DFT results

formula & symmetry & system & theory & remark & result \\
\hline
InP & P63mc & slip by 1/3[-12-10] on (10-10), between atomic planes 1.20 Å apart, between its closer planes & DFT (r2SCAN) & not checked against measurements & unstable stacking fault energy γ$_{usf}$ with in-plane relaxation also allowed 1490 mJ/m²; normalized displacement at the GSFE curve maximum, with sideways relaxation also allowed 0.5 \\
Br in place of one Al atom 2.7 Å below the Al-terminated γ-TiAl(110) surface & - & indices of the four-atom cell & rev-vdW-DF2 & this method missed its lab check on pure metals & incorporation energy of Br in place of Al (Br supplied by gaseous HBr minus ½ H$_2$, displaced atom going to crystalline Al) 2.34 eV; E$_{seg}$ (vs. equivalent site 5.5 Å deep, negative when this site is preferred) -0.01 eV \\
zinc-blende GeSi & F-43m & P on Ge's site, ordered model, charge +1, no free-carrier scattering, 1e20 defects/cm³ & HSE06 (partly with r2SCAN force constants) + T-matrix and Boltzmann transport & the same calculation in r2SCAN missed its lab check on dopants that give free carriers; the real, disordered material conducts heat much less well & lattice thermal conductivity suppression (1 − κ$_L$/κ$_L$,0) at 300 K 30 %; extra thermal resistivity at T = 300 K 3.2 m K/kW \\
ZrSi$_2$ & Cmcm, No. 63 & phosphorus displaced off-center from the zirconium lattice site & DFT (r2SCAN) & - & relaxation volume in a 216-site supercell 4.0 Å^3; nearest defect atom–Si distance 2.36 Å; displacement of the P defect atom from its site center 0.85 Å; QTAIM charge of the P defect atom -1.20 e \\
gas-phase negative ion formation via e⁻ + MnBr(CO)4 → Mn(CO)4⁻ + Br & - & - & PBE0-D3(BJ)//ωB97X-D3(BJ) & not checked against measurements; the double hybrid and the other functionals disagree & E$_{th}$ (thermochemical, 0 K) 1.07 eV \\
aqueous [Pd(H2O)4]²⁺ & - & square planar, singlet & ωB97M-V/SMD//B3LYP-D4 with no outer waters & - & lowest Pd–OH2 Wiberg bond index 0.33; largest Pd–O(water) Wiberg bond index 0.34 \\
(2×1) Ge(100) with one hydrogen atom chemisorbed on each atom of the surface dimers & - & etch step (*Ge)2(*GeH)GeF + H2O(g) → (*Ge)2GeF(OH) + *GeH2 (H2O breaking the Ge-Ge dimer bond), 1.28 nm² surface cell & RPBE//r2SCAN+rVV10 & not checked against measurements & adsorption energy ΔE$_{ads}$ of the unreacted species (more negative = more strongly bound) -0.02 eV; reaction energy from separated reactants to product 0.27 eV \\
isolated Ne⁰–La⁰ atom pair & - & lowest electronic state located, positive if the negative end points away from La & scalar-relativistic r2SCAN & - & dipole moment at a separation of 3 Å -0.78 D \\
clean TiN(100) & - & etch step *NH + HCl(g) → Cl (on 1 Ti) + *NH-H (HCl splitting its H-Cl bond; once the site has reacted with 1 HCl), 1.16 nm² surface cell & rev-vdW-DF2//r2SCAN+rVV10 & not checked against measurements & adsorption energy E$_{ads}$ prior to reaction, with negative values for exothermic adsorption -0.55 eV; reaction energy from the separated reactants to the product -0.45 eV \\
amorphous In-Ga-Zn oxide (In:Ga:Zn = 3:2:1) & - & O atom (bonded to 3 In at 2.03 to 2.12 Å), defect-free, quenched sample 1 & LAK on r2SCAN geometries & such values missed their lab check; a learned potential made the glass; the sign means little, as η is near 1 & ¹⁷O quadrupole coupling constant (C_Q) 4.60 MHz \\
elementary step CH$_2$NH* → CH$_2$* + NH* on Si-terminated PtSi(011) (b < a < c setting) & - & - & harmonic transition-state theory on RPBE//rev-vdW-DF2 & - & log10 k$_{fwd}$ (s⁻¹) at 200 °C -3.1; log10 k$_{fwd}$ (s⁻¹) at 300 °C -0.1; log10 k$_{fwd}$ (s⁻¹) at 400 °C 2.1; log10 of the reactive sticking probability at 300 °C -5.0 \\
B at 7 atoms per nm² sandwiched by MnP-type NiSi(010) on either side & - & sequence from the lowest layer up, close-packed atomic rows parallel to each other & DFT (r2SCAN) & an idealized interface & average Bader charge of B atoms in the interlayer -0.59 e; min. B-Si interatomic distance, d$_{min}$ 2.05 Å; min. B-Ni interatomic distance, d$_{min}$ 1.92 Å \\